formula & symmetry & system & method & remark & isotropic ⁷³Ge hyperfine coupling a [MHz] & axial ⁷³Ge hyperfine coupling b (A∥ = a + 2b) [MHz] \\
\hline
diamond-cubic Ge & Fd$\bar{3}$m, cubic & defect pair of substitutional C and a Ge vacancy (CGe–VGe), at the measured lattice, charge -2, spin 1, about Cs symmetry, nucleus: Ge with 4 Ge at 2.44 to 2.48 Å, 3.55 Å from the atom with the most spin, mean of 2 alike & PBEsol on HSE06 geometries & the isotropic part lacks core polarization & -5.88 & -1.06 \\